DFT results

r²SCAN gives boron arsenide [F-43m, cubic] (under equibiaxial tensile strain in the (100) plane, relaxed along the normal) an elastic strain energy per atom under a biaxial strain of 12% of 304.7 meV atom⁻¹, an elastic strain energy per atom under a biaxial strain of 14% of 395.8 meV atom⁻¹, an elastic strain energy per atom under a biaxial strain of 16% of 493.1 meV atom⁻¹, an elastic strain energy per atom under a biaxial strain of 18% of 594.9 meV atom⁻¹, an elastic strain energy per atom under a biaxial strain of 20% of 699.8 meV atom⁻¹ and an elastic strain energy per atom under a biaxial strain of 22% of 806.5 meV atom⁻¹.
GGA-PBEsol predicts that cobalt [P6_3/mmc, hexagonal] (sheared along [2-1-10] on (0001), cell otherwise free to relax) (remark: past the first instability in PBEsol) has a strain energy at 12.2% shear strain of 47.4 meV atom⁻¹, a strain energy at 14% shear strain of 59.1 meV atom⁻¹, a strain energy at 14.9% shear strain of 65.1 meV atom⁻¹, a strain energy at 16.2% shear strain of 74.1 meV atom⁻¹ and a strain energy at 17.5% shear strain of 83.0 meV atom⁻¹.